DFT results

KLaBr4 in P4/mmm by LDA+SOC => computed smallest direct gap 2.605 eV
Nb3HfSi2Sn2 in P-6m2 by HSE06 hybrid DFT => density of states within about 0.4 eV of the Fermi level 0.383 states/eV per atom
W2NbAl5 in I4/mmm by HSE06 hybrid DFT (remark: doubtful: it includes the strain energy of another functional's geometry) => formation energy -0.16 eV/atom
LaNi2AsN in Cmcm by r2SCAN meta-GGA => reflectance at 589 nm 45.18 %, refractive index at 589 nm 2.393, extinction coefficient at 589 nm 2.439, refractive index at 193 nm 2.092, extinction coefficient at 193 nm 1.343
Cd2LaRh in Cmcm, uniaxial strain ∥ [010]: +2% by r2SCAN meta-GGA => lattice constant a 4.291 Å, lattice constant b 10.03 Å, lattice constant c 8.546 Å, density 8.431 g/cm³, mean distance to the nearest neighbour 2.710 Å, shortest distance from Rh to its first shell of neighbours 2.584 Å
KAg3HfTe4 in P-43m by AM05 => lowest optical phonon at the zone centre (negative if imaginary) 37.40 cm⁻¹, mean electronic relative permittivity 5.921, long-wavelength refractive index (mean over directions) 2.433, birefringence (extraordinary less ordinary index) 0.000
MnPt7 in R-3m by r2SCAN meta-GGA => net magnetic moment 0.00 μB/atom
Hf2Ni2AlAs in I-42d by HSE06 hybrid DFT => computed smallest direct gap 0.753 eV
PtCo4Ni in P3m1 by MS-PBEl => density of states within about 0.2 eV of the Fermi level 0.778 states/eV per atom, spin polarisation near the Fermi level -60.85 %, largest spin moment on one atom 1.932 μB
FrCsPtH2 in I4mm by HSE06 hybrid DFT => computed band gap 2.14 eV
GeSb2SeTe3 in Pm, biaxially strained by -3% in the (001) plane by rev-vdW-DF2 => volume 29.1 Å³/atom
InGaWO6 in P-31c by SCAN+rVV10 (remark: doubtful) => hole mass (harmonic mean over directions) 2.248 m_e